DFT results

Calculations on a pair made of a C monovacancy and P at the Si position in 3C-SiC (space group F-43m) (3C polytype, charge 0, spin 1/2, about Cs symmetry, nucleus: Si with 3 C at 1.87 to 1.89 Å, with the most spin) with HSE06 (remark: the isotropic part lacks core polarization) yield an isotropic hyperfine constant a(²⁹Si) of -353 MHz and an A_dip(²⁹Si) (A∥ = A_iso + 2A_dip) of -43.0 MHz.

Calculations on a pair made of the H interstitial and a substitutional S impurity in Si (charge 0, spin 1/2, about C3v symmetry, nucleus: Si with 4 Si at 2.36 to 2.37 Å, 5.91 Å from the atom with the most spin, mean of 6 alike) with r2SCAN on HSE06 geometries (remark: the cell is far too small for this state; the isotropic part lacks core polarization) yield an isotropic hyperfine constant a(²⁹Si) of -15.2 MHz and an A_dip(²⁹Si) (A∥ = A_iso + 2A_dip) of -0.62 MHz.